First-principles data

At the LDA level, AlBa<sub>2</sub> (I4/mmm, tetragonal) (remark: doubtful: it relaxed to a cell whose proportions differ from the given one's by over 8%) shows a frequency of the lowest Γ-point optical mode (negative values denote imaginary frequencies) of 74.95 1/cm.
According to PBEsol, Ca<sub>4</sub>As<sub>2</sub>BrI (R-3m, rhombohedral) (sheared by +4.5% between the [11-20] and [1-100] axes) has a frequency of the lowest Γ-point optical mode (negative values denote imaginary frequencies) of 41.11 1/cm, a one-third of the trace of the high-frequency dielectric tensor of 6.431 and a static refractive index n(0) averaged over directions of 2.536.
At the PET-OMAD-S (machine-learned potential) level, Ta3Mo5 (C2) shows a frequency of the lowest Γ-point optical mode (negative values denote imaginary frequencies) of 129.2 1/cm.
At the PBEsol level, Ba2LaRuO6 (P-1) (at 16 GPa) (remark: not the ground state; doubtful: the cells may differ in a second way, such as a distortion that only some of them made, so their differences needn't come from the stated change) shows a frequency of the lowest Γ-point optical mode (negative values denote imaginary frequencies) of 71.53 1/cm.
At the vdW-DF2 level, AlW (Fd-3m, cubic) shows a frequency of the lowest Γ-point optical mode (negative values denote imaginary frequencies) of 135.5 1/cm.
At the PBEsol level, HfZn<sub>2</sub>O<sub>4</sub> (C2/m, monoclinic) (+0.5% equibiaxial strain in (010)) shows a frequency of the lowest Γ-point optical mode (negative values denote imaginary frequencies) of 80.64 1/cm.
According to HSE03, SnGaPd (F-43m, cubic) (in the PdAlSn lattice) has a frequency of the lowest Γ-point optical mode (negative values denote imaginary frequencies) of 136.9 1/cm.
According to PBEsol+D3, TlSrO<sub>6</sub>I (P312, trigonal) has a frequency of the lowest Γ-point optical mode (negative values denote imaginary frequencies) of 44.58 1/cm.
At the PET-MAD-S 1.6 (machine-learned potential) level, BiSrBaF (P4/nmm, tetragonal) shows a frequency of the lowest Γ-point optical mode (negative values denote imaginary frequencies) of 35.06 1/cm.
According to PET-OMAD-S (machine-learned potential), AgRuW<sub>2</sub> (Cmmm, orthorhombic) has a frequency of the lowest Γ-point optical mode (negative values denote imaginary frequencies) of 50.84 1/cm.
At the HSE06 level, chalcopyrite silver indium telluride (pressure: 1 GPa) shows a frequency of the lowest Γ-point optical mode (negative values denote imaginary frequencies) of 29.69 1/cm.
According to HSE06+D3(BJ), 1T-vanadium diselenide (uniaxial strain ε = -2% along [0001]) has a frequency of the lowest Γ-point optical mode (negative values denote imaginary frequencies) of 156.1 1/cm.
According to GFN1-xTB (tight binding), AlGa<sub>5</sub>P<sub>4</sub>As<sub>2</sub> (P3m1, trigonal) (uniaxial strain ε = +1% along [11-20]) has a frequency of the lowest Γ-point optical mode (negative values denote imaginary frequencies) of 33.19 1/cm.
According to MACE-MPA-0 (machine-learned potential), AuFeF<sub>6</sub> (R-3, rhombohedral) (+0.8% equibiaxial strain in (10-10)) has a frequency of the lowest Γ-point optical mode (negative values denote imaginary frequencies) of 37.11 1/cm.
At the HSE06 level, TaCr<sub>5</sub> (P6/mmm, hexagonal) shows a frequency of the lowest Γ-point optical mode (negative values denote imaginary frequencies) of 102.8 1/cm.
At the PBEsol level, W2Ni (I4/mcm) shows a frequency of the lowest Γ-point optical mode (negative values denote imaginary frequencies) of 92.15 1/cm.
According to r2SCAN, AlCa<sub>2</sub>SbO<sub>6</sub> (C2/m, monoclinic) has a frequency of the lowest Γ-point optical mode (negative values denote imaginary frequencies) of 72.49 1/cm.
At the PBEsol level, AlIr<sub>3</sub>Ti<sub>2</sub> (P4/mmm, tetragonal) shows a frequency of the lowest Γ-point optical mode (negative values denote imaginary frequencies) of 72.59 1/cm.
According to r2SCAN+rVV10, Pb4F4I3Br (I4mm) has a frequency of the lowest Γ-point optical mode (negative values denote imaginary frequencies) of 39.38 1/cm.
At the MACE-MPA-0 (machine-learned potential) level, TiAu2 (I4/mmm) (+1.2% biaxial strain in the (100) plane) shows a frequency of the lowest Γ-point optical mode (negative values denote imaginary frequencies) of 107.7 1/cm.
At the BLYP level, Li<sub>2</sub>GeTe<sub>3</sub> (Imm2, orthorhombic) shows a frequency of the lowest Γ-point optical mode (negative values denote imaginary frequencies) of 36.84 1/cm.
According to PET-OMat-S (machine-learned potential), V<sub>2</sub>Nb (Fd-3m, cubic) has a frequency of the lowest Γ-point optical mode (negative values denote imaginary frequencies) of 192.4 1/cm.
At the r2SCAN level, AlNb<sub>2</sub>C (R-3m, rhombohedral) (+1.5% equibiaxial strain in (0001)) shows a frequency of the lowest Γ-point optical mode (negative values denote imaginary frequencies) of 161.2 1/cm.
According to r2SCAN, GeSi<sub>6</sub>C<sub>7</sub> (I-4m2, tetragonal) has a frequency of the lowest Γ-point optical mode (negative values denote imaginary frequencies) of 154.3 1/cm, a direction-averaged lattice contribution to the thermal conductivity at 300 K of 220.7 W/(m K), a 300 K lattice thermal conductivity (LTC) transverse to the c axis of 274.1 W/(m K) and a mean phonon thermal conductivity κ<sub>ph</sub> at 300 K, excluding phonon-isotope scattering of 272.3 W/(m K).
At the HSEsol level, ZnPdSr (P-6m2, hexagonal) shows a frequency of the lowest Γ-point optical mode (negative values denote imaginary frequencies) of 91.41 1/cm.
At the HSE06 level, Ba3In2O5Se (P4/mmm) shows a frequency of the lowest Γ-point optical mode (negative values denote imaginary frequencies) of 45.04 1/cm.
At the SevenNet-l3i5+D3(BJ) (machine-learned potential) level, VSrF<sub>6</sub> (R-3m, rhombohedral) (+2% biaxial strain in (11-20), no Poisson relaxation) shows a frequency of the lowest Γ-point optical mode (negative values denote imaginary frequencies) of 32.04 1/cm.
According to PBEsol, AlMn<sub>2</sub>Ge (I4mm, tetragonal) (in the Mn<sub>2</sub>GaGe lattice) has a frequency of the lowest Γ-point optical mode (negative values denote imaginary frequencies) of 114.6 1/cm.
At the HSE06 level, InCu<sub>2</sub>Zr (Fm-3m, cubic) shows a frequency of the lowest Γ-point optical mode (negative values denote imaginary frequencies) of 135.1 1/cm.
At the PBEsol level, TlCaSbBr<sub>2</sub>Cl<sub>4</sub> (C2, monoclinic) shows a frequency of the lowest Γ-point optical mode (negative values denote imaginary frequencies) of 23.71 1/cm, a one-third of the trace of the high-frequency dielectric tensor of 3.868 and a static refractive index n(0) averaged over directions of 1.967.
At the PET-MAD-S 1.6 (machine-learned potential) level, Cu<sub>2</sub>AuSbS<sub>4</sub> (I-42m, tetragonal) (uniaxial strain ε = -2% along [001]) shows a frequency of the lowest Γ-point optical mode (negative values denote imaginary frequencies) of -33.95 1/cm.
At the PET-OMat-S (machine-learned potential) level, Cd<sub>2</sub>Y (P6/mmm, hexagonal) shows a frequency of the lowest Γ-point optical mode (negative values denote imaginary frequencies) of 66.13 1/cm.